DFT results

| Formula | Space group | System | Method | Calculated band gap [eV] |
|---|---|---|---|---|
| CKNO | No. 160 | - | rSCAN | 4.9 |
| ScSiTe3 | P-31m | - | HSE06+D3(BJ) | 1.0 |
| CuW | No. 194 | on the lattice of NbCu | HISS | 0.0 |
| Ag₂Al₃ | No. 139 | on the lattice of Ru2Al3 | r2SCAN | 0.0 |
| Ta₃Zn₂Zr | No. 42 | - | PBEsol | 0.0 |
| Al₄AsSe₃ | No. 139 | - | PBEsol | 0.0 |
| Br₄K₂RbTl | No. 10 | +3.6% biaxial strain in the (001) plane, other dimensions held | RS-DDH+SOC | 5.8 |
| Mo₂SSe₂Te | No. 6 | +2% biaxial strain in the (001) plane, other dimensions held | HISS | 1.2 |
| Ba₄O₅Pb | No. 79 | +2% biaxial strain in the (001) plane | HSE06 | 3.5 |
| HfOTi | No. 156 | on the lattice of HfZrO | SCAN+rVV10 | 0.0 |
| Au₂LaPd₃ | No. 191 | - | HSE06 | 0.0 |
| MoPt2 | Immm | -1% uniaxial strain along [010] | HSEsol+SOC | 0.0 |